Simulation summary

r2SCAN-D4/SMD//B3LYP-D4 run on breaking of the Si-Ge bond in a cluster model of SiGe, Si(GeH3)(OH)2-GeH3, on reaction with NH2O⁻ in the aqueous phase, extra explicit waters: 3, etchant: 1 M, mechanism: associative (remark: this method missed its lab check) finished: Gibbs energy of the reactant complex relative to the separated reactants (25 °C) = -32.1 kJ/mol, Gibbs energy of the first transition state relative to the separated reactants (Si-O forms and H transfer, 25 °C) = 8.9 kJ/mol, Gibbs energy of the first intermediate relative to the separated reactants (adduct, 25 °C) = -17.0 kJ/mol, Gibbs energy of the second transition state relative to the separated reactants (Si-Ge breaks, 25 °C) = -7.9 kJ/mol, Gibbs energy of the second intermediate relative to the separated reactants (with the bond broken and a new group on the center, 25 °C) = -40.1 kJ/mol, Gibbs energy of the third transition state relative to the separated reactants (H transfer, 25 °C) = -38.4 kJ/mol
transition-state theory on optB88-vdW//r2SCAN+rVV10 run on OH-terminated amorphous TiO2 (4.1 OH nm⁻²), tetrakis(dimethylamido)hafnium adsorbed on a full inhibitor layer of trimethoxy(propyl)silane (bound by Si(nPr)(OMe)3 + H* → SiC5H13O2* + CH4O; 2.0 per nm²), 1.46 nm² slab cell, gas phase at 10 Pa (remark: not checked against measurements; one patch of a glass that a learned potential made; with estimated vibrations) finished: log10 of the equilibrium fractional coverage by the intact molecule, ignoring reactions (250 °C) = -4.3
GGA-PBEsol run on Pca2₁ HfO2 with 18.8% Ga on cation sites, compensated by vacancies on 4.69% of O sites, stress-free, single Hf26Ga6O61 special quasirandom structure, collective polarization reversal through the Pbcm intermediate with oxygen crossing the cation planes (remark: not checked against measurements) finished: switching barrier = 164.4 meV per formula unit, energy of the reversed state relative to the start, with the dopants left in place = 7.1 meV per formula unit, spontaneous polarization (half the charge switched along c) = 83.0 μC/cm²
harmonic transition-state theory on r2SCAN+rVV10//rev-vdW-DF2 run on reaction CuCl* + Al* → AlCl* + Cu* on Cu(111) (remark: the same calculation in rev-vdW-DF2 missed its lab check on barriers; the saddle is only one stage's, and another may be higher; DFT didn't follow the whole path) finished: log10 of the backward rate constant in s⁻¹ (300 °C, per site at unit coverages) = 6.2
r2SCAN + transition-state theory with r2SCAN vibrations run on Al6Re [Cmcm], Al–Re vacancy pair (remark: this method missed its lab check on diffusion in compounds; a lower path may exist; may depend on the cell's size; uses lower magnetic states in which it wasn't relaxed) finished: log10 of the defect's own diffusion coefficient in cm²/s at 300 °C (along b) = -32.4
HSE06 on r2SCAN geometries (VASP) run on elemental silicon [Fd-3m], interstitial gold atom at an extrinsic-type stacking fault lying in the (111) plane, defect charge +1, most favorable bulk site taken as zero (remark: not checked against measurements) finished: site energy (1.7 Å from the fault's middle, beside 6 Si) = -0.124 eV
GGA-PBEsol run on polar o-Hf0.5Zr0.5O2 with 6.25% of the cations replaced by Ti, film orientation (001), biaxial strain -3%, alloy model: one Hf15Zr15Ti2O64 SQS, domain state: single, tensor axes: 1 = long axis, 3 = P direction from the fluorite reference (remark: not checked against measurements) finished: elastic constant C44 = 88 GPa, elastic constant C55 = 102 GPa, elastic constant C66 = 153 GPa
HISS + transition-state theory with r2SCAN prefactors run on interstitial hydrogen in amorphous gallium zinc oxide (Ga:Zn = 2:1), N = 168 atoms, sample 3 (remark: a learned potential made the glass; the activation energy is too high, to judge by measurements) finished: activation energy of the defect's diffusivity (charge +1, 100 to 400 °C) = 1.46 eV, log10 of the diffusivity's Arrhenius prefactor in cm²/s (charge +1, 100 to 400 °C) = -1.4
r2SCAN+rVV10//rev-vdW-DF2 run on Al(acac)Cl2 adsorbed on Al-terminated θ-CuAl2(001), acac: acetylacetonate (remark: the same calculation in rev-vdW-DF2 missed its lab check on binding energies; an adsorbate has partly split) finished: harmonic free energy of adsorption at 10 Pa (200 °C) = -0.56 eV, harmonic free energy of adsorption at 10 Pa (300 °C) = -0.25 eV, harmonic free energy of adsorption at 10 Pa (400 °C) = 0.06 eV
LAK on r2SCAN geometries run on amorphous In-Ga-Zn-O (In:Ga:Zn = 2:1:2), In atom (bonded to 6 O at 2.12 to 2.24 Å), quenched structure 3, no defects (remark: such values missed their lab check, which had only other elements; a learned potential made the glass) finished: quadrupole coupling C_Q of ¹¹⁵In = -176 MHz
rev-vdW-DF2 run on bond scission in HN(CH3)2* giving N(CH3)2* + H* on Si-terminated tetragonal MoSi2(112) after adsorption of an additional 14.5 Si atoms nm⁻², cell cross-section 1.24 nm^2 (remark: this method missed its lab check on clean surfaces' barriers; the surface itself rearranges; the layer rearranges into a higher form than its reference, and a lower one may exist; the layer is metastable) finished: activation barrier from the adsorbed reactant = 0.78 eV
HISS run on an O vacancy near the interface of amorphous HfO2 on amorphous Al2O3, 1.7 Å into the amorphous HfO2 from interface 2, at a site bonded to 1 Al + 2 Hf (remark: one site in one model; includes a wider rearrangement of the stack; the carrier is trapped on other atoms nearby; not converged with the cell's size; a lower structure may be missing; the same calculation in HSE06 missed its lab check) finished: transition level above valence band of amorphous HfO2 (+2/+1) = 4.75 eV
r2SCAN ΔSCF on HSE06 geometries run on SiO2 on the Si3N4 substrate, N atom (bonded to 1 H at 1.01 Å and 2 Si at 1.71 to 1.75 Å; 5.1 Å from the defect's centre; 2.9 Å into the amorphous Si3N4 from the interface) at an N vacancy (charge 0; spin moment 1 μB; 5.8 Å into the amorphous Si3N4 from the interface) in a stack (remark: atoms' shifts narrowly missed their lab check; one small model of the interface; the mean of any spin-split line; atoms move off their sites) finished: core-level N 1s binding-energy shift (relative to the same atom without the defect) = 0.12 eV
HSE06 on r2SCAN geometries (VASP) run on gallium(III) antimonide [F-43m], substitutional Ge on the Sb sublattice at an anti-phase boundary on (110), q = -1, with respect to the same defect in the bulk (remark: not checked against measurements) finished: site energy (1.2 Å from the fault's middle, beside 3 Ga and 1 Sb) = -0.123 eV, site energy (3.2 Å from the fault's middle, beside 4 Ga) = 0.024 eV
HSE06 hybrid DFT run on HfO2 film on the GaAs(110) substrate, As atom (bonded to 3 Ga at 2.45 to 2.51 Å; 0.6 Å into the GaAs from the interface) in a stack (remark: one small model of the interface) finished: intrinsic-atomic-orbital (IAO) charge of As (ground state) = -0.23 e
r2SCAN+rVV10 run on PSG with a cation fraction P/(P + Si) of 1/9 (model Si32P4O74), one Xe atom, single-cell bottleneck, center-to-nearest-atom distance 2.83 Å in the pristine glass, closest approach 3.06 Å between Xe and O, evaluated at the transition state (remark: the glass is a bond-switching model; bonds of the glass change; the gas only turns or shifts at the saddle; counted from a lower form of the glass) finished: harmonic wavenumber of the guest with the glass held still (highest mode) = 120 cm-1, harmonic wavenumber of the guest with the glass held still (2nd highest mode) = 100 cm-1
HSE06 ΔSCF on r2SCAN geometries run on amorphous InGaZnO4, Ga atom (neighbours O at 1.88, 1.92, 1.97 and 2.05 Å; H at 1.63 Å; nearest metal Zn at 2.97 Å; 1.63 Å from the defect) at an O vacancy holding one H (charge -1; as H on metal; the missing O was bonded to 2 Ga and 1 Zn; nearest metals In at 2.0 Å, In at 2.1 Å, In at 2.4 Å, Ga at 2.8 Å and Ga at 3.5 Å) (remark: not checked against measurements; a learned potential made the glass; it may ionize in a larger cell; metals trap two of the electrons, and in HSE06 such forms are almost never as stable as charge +1; without the cell's charged background, about 0.2 eV higher per unit of positive charge) finished: core-level Ga 2p binding-energy shift (relative to its element's mean in the defect-free film) = -0.51 eV
HSE06 on r2SCAN geometries run on amorphous In-Ga-Zn oxide (In:Ga:Zn = 4:1:1), O atom (of a hydroxyl; neighbours Zn at 2.10 Å (which has 4 O), In at 2.17 Å (5 O), In at 2.27 Å (5 O); H at 1.012 Å; 1.01 Å from the defect) at an O vacancy holding two H (charge +2; as one H on metal and a hydroxyl; the missing O was bonded to 3 In and 1 Zn; nearest metals Zn at 1.9 Å, In at 2.1 Å, In at 2.2 Å, In at 2.4 Å and In at 3.6 Å) (remark: such values missed their lab check; a learned potential made the glass) finished: quadrupole coupling C_Q of ¹⁷O = -3.21 MHz, field-gradient asymmetry η = 0.72
transition-state theory on r2SCAN+rVV10 run on H-passivated Ge(100)-2×1 with each dimer atom bonded to one H, SiH4 adsorbed, 1.28 nm² slab cell, gas phase at 10 Pa (remark: not checked against measurements) finished: log10 of the equilibrium fractional coverage by the intact molecule, ignoring reactions (250 °C) = -8.3
r2SCAN meta-GGA run on dipalladium silicide [P-62m], interstitial F diffusion, highest-lying saddle-point configuration for fluorine migration in the [001] direction, 1-fold coordinated by silicon (remark: rough, from a coarse k-mesh) finished: relaxation volume = 17.2 Å³
DD-r2SCAN run on gallium monophosphide, Ru_Ga, net spin moment: 2 μB for charge -1, 3 μB for charge -2 (remark: the spin is unsure; such values missed their lab check) finished: relaxation energy (charge -1, from the geometry of charge -2) = 0.17 eV, Huang Rhys factor (charge -1, from the geometry of charge -2) = 8.3, effective phonon energy (charge -1, along the -1/-2 configuration coordinate) = 19 meV, relaxation energy (charge -2, from the geometry of charge -1) = 0.17 eV, Huang Rhys factor (charge -2, from the geometry of charge -1) = 8.1, effective phonon energy (charge -2, along the -1/-2 configuration coordinate) = 19 meV
LAK run on LaPd2As2 [I4/mmm], r2SCAN structure finished: product ρλ of resistivity and mean free path (constant mean free path, along a) = 22.0 ×10⁻¹⁶ Ω m², product ρλ of resistivity and mean free path (constant mean free path, along c) = 15.2 ×10⁻¹⁶ Ω m², product ρλ of resistivity and mean free path (constant mean free path, from the conductivity's mean over directions) = 19.1 ×10⁻¹⁶ Ω m²
r2SCAN meta-GGA run on Pca2₁ Hf0.5Zr0.5O2 with 6.25% Er on cation sites, compensated by vacancies on 1.56% of O sites, unstressed, one Hf15Zr15Er2O63 special quasi-random structure, single-domain, long axis labelled 1, positive 3 along the polarization relative to the fluorite parent phase (remark: not checked against measurements) finished: elastic constant C44 = 85 GPa, elastic constant C55 = 77 GPa, elastic constant C66 = 114 GPa
HSE06 ΔSCF run on SiO2 on diamond(111), O atom (bonded to 2 Si at 1.60 Å with an angle of 153°; 4.9 Å into the amorphous SiO2 from the interface) in a stack (remark: atoms' shifts narrowly missed their lab check; one small model of the interface) finished: core-level O 1s binding-energy shift (relative to the mean line inside the amorphous SiO2) = -0.03 eV